r2SCAN+rVV10 run on Pb2Bi2Te5 (P3m1) finished: magnetic moment = 0.00 μB/atom
DFT (r2SCAN) run on TiVAl5Si (P4/mmm) finished: magnetic moment = 0.00 μB/atom
DFT (PBE) run on U2Au2Bi (I4/mmm) finished: magnetic moment = 0.45 μB/atom
DFT (r2SCAN) run on NiZr3Te6 (P-1) finished: magnetic moment = 0.00 μB/atom
DFT (r2SCAN) run on strontium chlorite (Ccce) finished: magnetic moment = 0.00 μB/atom
DFT (PBE) run on ordered Na0.8Li0.2F (C2/m) finished: magnetic moment = 0.00 μB/atom
DFT (r2SCAN) run on K2Hg2O3 (Pmmn) finished: magnetic moment = 0.00 μB/atom
DFT (PBE) run on UPdSi (Pnma) finished: magnetic moment = 0.68 μB/atom
HSEsol run on AgBrCl (C2/m) finished: magnetic moment = 0.00 μB/atom
DFT (r2SCAN) run on LiAlC (F-43m) finished: magnetic moment = 0.00 μB/atom
r2SCAN+U run on NiCrO3 (P-1) finished: magnetic moment = 0.00 μB/atom
r2SCAN+rVV10 run on Rb3Pt3Sb2 (R-3m) finished: magnetic moment = 0.00 μB/atom
DFT (r2SCAN) run on Gd2Sn (P63/mmc) finished: magnetic moment = 5.33 μB/atom
DFT (PBE) run on LiLaSbH (P-6m2) finished: magnetic moment = 0.00 μB/atom
DFT (r2SCAN) run on Na3BeH5 (I4/mcm) finished: magnetic moment = 0.00 μB/atom
HSEsol run on chalcopyrite zinc silicon phosphide (I-42d) finished: magnetic moment = 0.00 μB/atom
DFT (r2SCAN) run on Fe5Ru4Ge3 (I4/mmm) finished: magnetic moment = 1.24 μB/atom
DFT (r2SCAN) run on orthorhombic potassium chlorate(VII) finished: magnetic moment = 0.00 μB/atom
DFT (r2SCAN) run on BaGeO2(OH)2 (Fdd2) finished: magnetic moment = 0.00 μB/atom
r2SCAN+rVV10 run on BaCdO2 (Pnma) finished: magnetic moment = 0.00 μB/atom
DFT (PBE) run on hafnia (I4/mmm) finished: magnetic moment = 0.00 μB/atom
DFT (r2SCAN) run on BaVIr5P2 (P4/mmm) finished: magnetic moment = 0.00 μB/atom
DFT (PBE) run on TiMoBC (Cmcm) finished: magnetic moment = 0.00 μB/atom
DFT (r2SCAN) run on silicon dioxide (Ama2) finished: magnetic moment = 0.00 μB/atom
r2SCAN+rVV10 run on KB5O6(OH)4·2H2O (Aea2) finished: magnetic moment = 0.00 μB/atom
r2SCAN+U run on Tl3Cr4O12 (R3) (remark: the magnetic order is undecided) finished: magnetic moment = 0.16 μB/atom
r2SCAN+U+rVV10 run on Be2MnO3 (Pca21) (remark: the magnetic order is undecided) finished: magnetic moment = 0.00 μB/atom
DFT (r2SCAN) run on FeOBr (Pmmn) finished: magnetic moment = 0.00 μB/atom
DFT (PBE) run on ZrAsH (P63/mmc) finished: magnetic moment = 0.00 μB/atom
DFT (r2SCAN) run on beryllium phosphide (P-3m1) finished: magnetic moment = 0.00 μB/atom
r2SCAN+rVV10 run on TaWSeS3 (Pm) finished: magnetic moment = 0.00 μB/atom
r2SCAN+rVV10 run on NaRhAs (P4/nmm) finished: magnetic moment = 0.00 μB/atom